TASK predicts that an N dangling bond (backed by two Si) with S in place of the N near the interface of SiO2 on Si3N4 (6.0 Å deep in a-Si₃N₄, measured from interface 2) (remark: one site in one model; one charge is only metastable; the glass itself may hold the carrier; the same calculation in HSE06 missed its lab check) has a (+2/+1) charge transition level above the a-Si₃N₄ VBM of -0.65 eV and a (+1/0) charge transition level above the a-Si₃N₄ VBM of -0.34 eV.